Simulation summary

## thortveitite-type Sc₂Ge₂O₇, cobalt-for-germanium substitution, 1 of 8 replaced
HSE06 results
length of lattice vector a: 6.509 Å
b-axis lattice constant: 8.748 Å
c-axis length: 4.937 Å
average distance from the dopant site to its 4 nearest neighbors: 1.771 Å
change in cell volume per atom: 0.156 %

## Mn₂Fe₃Pt₃Ni₈ (space group Pm, monoclinic), molybdenum-for-manganese substitution (next to 1 Fe, 1 Mn, 8 Ni and 2 Pt), 1 of 4 replaced
SOGGA results
near-Fermi-level density of states (DOS, window half-width ≈ 0.4 eV): 0.985 states/eV per atom
DOS spin polarization near EF: -24.71 %
total spin magnetic moment of the cell: 35.62 Bohr magnetons
maximum atom-resolved spin moment: 3.331 Bohr magnetons

## NbV₅W₄ (space group P4/mmm, tetragonal), (110) surface, film 8.6 angstroms in thickness
LDA results
near-Fermi-level density of states (DOS, window half-width ≈ 0.2 eV): 1.048 states/eV per atom

## Zr₂Nb (space group P4/nmm, tetragonal), (001) surface, film 11.3 angstroms in thickness
r²SCAN results
near-Fermi-level density of states (DOS, window half-width ≈ 0.2 eV): 1.427 states/eV per atom

## FeRhPdZn (space group F4̄3m, cubic)
HSE06 results
net magnetization: 1.08 μB/atom

## CaAs (space group P6̄2m, hexagonal), (101̄0) surface, film 18.0 angstroms in thickness
BEEF-vdW results
calculated Eg: 0.00 eV

## Y₇Pd₂S₂ (space group Imm2, orthorhombic), (010) surface, film 22.3 angstroms in thickness
r2SCAN+SOC results
near-Fermi-level density of states (DOS, window half-width ≈ 0.2 eV): 0.959 states/eV per atom

## Pd₇InSb₂As₂ (space group C2/m, monoclinic)
PET-OMAD-S (machine-learned potential) results
volume: 19.0 Å3/atom

## HfSn2Se6, sheet
LDA results
VBM depth below vacuum: 6.44 eV

## Ba₄CrCuF₁₂ (space group C2/m, monoclinic)
PET-OMat-S (machine-learned potential) results
remark: doubtful: the cell and its end members may not have kept one structure
alloy formation enthalpy from the Cmce parent compounds Ba₂CuF₆ and Ba₂CrF₆: -53.49 meV atom⁻¹

## CoCrP₂ (space group Pmc2₁, orthorhombic), (010) surface, film 11.5 angstroms in thickness
GGA-PBEsol results
surface energy γ: 2.58 J/m2

## CrSiTe₃ (space group R3̄, rhombohedral), ultrathin sheet, N = 2 layers
r2SCAN+D3(BJ) results
mean NN distance: 2.520 Å
out-of-plane distance between the outermost atoms: 10.44 Å
mean interlayer spacing ⟨d⟩: 6.975 Å

## Ba₄SeTe₃ (space group Pmmm, orthorhombic), bismuth-for-tellurium substitution (site 2 of 2), 1 of 12 replaced
r²SCAN results
length of lattice vector a: 4.890 Å
b-axis lattice constant: 6.997 Å
c-axis length: 9.925 Å
average distance from the dopant site to its 6 nearest neighbors: 3.530 Å
change in cell volume per atom: 0.532 %

## stannite Cu₂ZnGeTe₄, beryllium-for-zinc substitution, 1 of 5 replaced
r2SCAN+SOC results
calculated energy gap between occupied and unoccupied states: 0.000 eV

## HfTiPd₄Al₂ (space group P6̄m2, hexagonal), germanium-for-aluminum substitution, 1 of 8 replaced
HSE06 results
substitutional energy: 0.37 eV

## Fe₁₁CoB₄ (space group Pm, monoclinic)
r²SCAN results
near-Fermi-level density of states (DOS, window half-width ≈ 0.4 eV): 0.518 states/eV per atom
DOS spin polarization near EF: -45.77 %
maximum atom-resolved spin moment: 2.717 Bohr magnetons
alloy formation enthalpy from the Pnma parent compounds Fe₃B and Co₃B: 8.764 meV atom⁻¹

## PdCu₂Sn₂ (space group P6̄m2, hexagonal), (112̄0) surface, film 6.6 angstroms in thickness
optB88-vdW results
remark: doubtful: it includes the strain energy of another functional's geometry
surface energy γ: 0.87 J/m2

## Ga₃As₂Sb (space group P31m, trigonal)
HISS results
calculated direct band gap: 0.737 eV

## Ti₂Pt₂Se₃STe₄ (space group P1, triclinic)
r2SCAN+rVV10 results
average nearest-neighbor distance around S (CN = 3): 2.414 Å

## K₃ReH₆ (space group Fm3̄m, cubic), (110) surface, film 6.0 angstroms in thickness
HSE06 results
maximum atom-resolved spin moment: 0.556 Bohr magnetons

## Ti₅Ru₄Rh (space group P4/mmm, tetragonal)
HSE06 results
remark: doubtful: it includes the strain energy of another functional's geometry
E_f: -0.99 eV/atom

## Mg₅NiZn₄ (space group P4/mmm, tetragonal), (110) surface, film 6.7 angstroms in thickness
GGA-PBEsol results
remark: doubtful: the cells may differ in a second way, such as a distortion that only some of them made, so their differences needn't come from the stated change
surface energy γ: 0.95 J/m2

## Cs2HgSnTe4 (space group I-42m), (100) surface, 9.0 Å film
HSE06 results
calculated Eg: 2.07 eV

## La₂Sc, (110)-oriented film, approximately 10 Å thick
GGA-PBEsol results
vacuum work function: 2.94 eV

## Hf₃Zr₂CN₄ (space group I4mm, tetragonal), phosphorus-for-carbon substitution, 1 of 5 replaced
GGA-PBEsol results
near-Fermi-level density of states (DOS, window half-width ≈ 0.4 eV): 0.275 states/eV per atom

## ZrSn₄S₆Se₄ (space group P3m1, trigonal), nitrogen-for-sulfur substitution (site 4 of 6), 1 of 18 replaced
rVV10 results
substitutional energy: 2.96 eV

## CaRhCu4 (space group F-43m), Zn substituting for Cu, 1 in 16
r²SCAN results
near-Fermi-level density of states (DOS, window half-width ≈ 0.4 eV): 0.412 states/eV per atom

## Y2CBr2 (space group R-3m), sheet, 1 layer
r2SCAN+D3(BJ) results
calculated Eg: 1.20 eV

## In₂GaBSb₄ (space group Pmm2, orthorhombic), neutral gallium antisite on the indium site, 32-atom simulation cell
LDA results
near-Fermi-level density of states (DOS, window half-width ≈ 0.4 eV): 0.088 states/eV per atom

## La₂Ni₃Ge (space group P6̄m2, hexagonal)
GGA-PBEsol results
calculated Eg: 0.00 eV

## Ge₇Si₃C₄ (space group Cm, monoclinic), neutral missing germanium atom (site 5 of 7), 42-atom simulation cell, with respect to the elemental phases
r²SCAN results
formation enthalpy: -0.85 eV

## Na₂TlInS₄ (space group P2/m, monoclinic), mercury-for-thallium substitution, 1 of 4 replaced
r2SCAN+D3(BJ) results
total spin magnetic moment of the cell: 1 Bohr magnetons
maximum atom-resolved spin moment: 0.166 Bohr magnetons